Calculated properties

[PET-OMat-S (machine-learned potential)] 3C-SiC [F-43m]: structural energy difference relative to the R3m form = -3.91 meV per atom
[DFT-PBEsol] zinc blende ZnS: structural energy difference relative to the R3m form = -0.78 meV per atom
[DFT (LDA)] rhombohedral NbKO3, initial structure: R3c (remark: doubtful: it includes the strain energy of another functional's geometry): structural energy difference relative to the R3m form = 0.10 meV per atom
[DFT-r2SCAN] TiBaO3 [#38] (remark: doubtful: it includes the strain energy of another functional's geometry): structural energy difference relative to the R3m form = 0.10 meV per atom